* tetragonal Al5Ir4Nb in P4/mmm, no. 123, (101)-oriented surface, film thickness 8.7 Å: rev-vdW-DF2 electron work function 4.48 eV
* Ba6Os2N6O in R-3: EV93 magnetic moment per atom 0.13 μB per atom
* monoclinic Nb2Mg2O7 in C2/m, no. 12: rev-vdW-DF2 calculated smallest valence-to-conduction band gap at the same k-point 3.675 eV
* tetragonal Pt5Ru in P4/mmm, no. 123: HSE near-Fermi-level density of states (DOS, window half-width ≈ 0.2 eV) 1.032 states/eV per atom
* Sc5Co2 in C2/c: DFT-LDA near-Fermi-level density of states (DOS, window half-width ≈ 0.4 eV) 1.146 states/eV per atom
* monoclinic wolframite-type copper(II) tungstate, (010)-oriented surface, film thickness 16.6 Å: HSEsol (remark: not the ground state) magnetic moment per atom 0.17 μB per atom
* trigonal Ga4In4P3As5 in P3m1, no. 156, Se at the P position (Se(P)) (next to 3 Ga and 1 In), 1 of 9 replaced: SevenNet-l3i5 (machine-learned potential) substitutional energy -0.60 eV
* tetragonal Hf4CN3 in P4/mmm, no. 123, (110)-oriented surface, film thickness 11.3 Å: MS0 calculated Eg 0.00 eV
* tetragonal Al5CoSc in P4/mmm, no. 123, Au at the Co position (Au(Co)), 1 of 4 replaced: GGA-PBEsol near-Fermi-level density of states (DOS, window half-width ≈ 0.4 eV) 0.325 states/eV per atom
* Mg2CoZn3 in R-3m, neutral Mg vacancy, 24-atom cell: r²SCAN near-Fermi-level density of states (DOS, window half-width ≈ 0.4 eV) 0.465 states/eV per atom
* orthorhombic PbSnGe5Se5Te2 in Imm2, no. 44: GGA-PBEsol (remark: doubtful: the cell and its end members may not have kept one structure) alloy formation enthalpy from the Imm2 parent compounds Sn2Ge5Se5Te2 and Pb2Ge5Se5Te2 1.107 meV/atom
* tetragonal Ni2CoV2Si4 in I4mm, no. 107, (100)-oriented surface, film thickness 3.8 Å: r²SCAN surface energy 1.66 J m⁻²
* hexagonal GaInO3 in P6_3/mmc, no. 194, Ru at the In position (Ru(In)), 1 of 6 replaced: r²SCAN (remark: doubtful: the cell isn't fully relaxed) calculated largest Eg near the Fermi energy 0.505 eV, calculated energy gap between occupied and unoccupied states 0.000 eV; vs measured: undoped GaInO3 (β-Ga2O3 type, C2/m): band gap = 3.3 eV (approximate)
* Ir in C2/m, neutral N interstitial, 27-atom cell: r²SCAN near-Fermi-level density of states (DOS, window half-width ≈ 0.4 eV) 0.959 states/eV per atom
* orthorhombic Ni2PdB in Cmcm, no. 63, C at the B position (C(B)), 1 of 6 replaced: LDA+U near-Fermi-level density of states (DOS, window half-width ≈ 0.4 eV) 0.447 states/eV per atom
* monoclinic Sn2Ge2Se3Te in Pm, no. 6, I at the Te position (I(Te)) (3-fold site), 1 of 4 replaced: HSE (remark: doubtful: it includes the strain energy of another functional's geometry) substitutional energy 0.67 eV
* rhombohedral In4Pd3Pt in R3, no. 146, neutral Pd-on-In antisite (Pd(In)) (next to 6 In, 6 Pd and 1 Pt), supercell size: 32 atoms: mTASK near-Fermi-level density of states (DOS, window half-width ≈ 0.4 eV) 0.355 states/eV per atom
* Sc3AsTe in P21/m, (100) surface, 6.4 Å film: DFT-LDA electron work function 2.56 eV
* trigonal NiTeS in P3m1, no. 156, sheet, 1L: r2SCAN+D3(BJ) (remark: doubtful) electron work function 4.46 eV
* Pd5Si in Cmcm, neutral Pd vacancy (next to 11 Pd and 1 Si), 36-atom cell, Si-rich: r2SCAN+D3(BJ) energy of formation 0.63 eV
* SrCaMnSe3 in Cmcm, neutral Se vacancy (6-fold site), 36-atom cell: HSE (remark: not the ground state) calculated largest Eg near the Fermi energy 1.418 eV, calculated energy gap between occupied and unoccupied states 1.418 eV, total magnetization of the cell 30 μB, max. atomic spin moment ms 4.513 μB
* tetragonal AuNaC2 in P4/mmm, no. 123, Ag at the Au position (Ag(Au)), 1 of 16 replaced: GGA-PBEsol calculated largest Eg near the Fermi energy 0.923 eV, calculated energy gap between occupied and unoccupied states 0.923 eV
* YAuSi in P63mc, La substituting for Y, 1 in 8: HSE substitutional energy 0.13 eV
* monoclinic Bi2CuKS4 in P2_1, no. 4, Ag at the K position (Ag(K)), 1 of 4 replaced: GAM calculated largest Eg near the Fermi energy 0.882 eV, calculated energy gap between occupied and unoccupied states 0.882 eV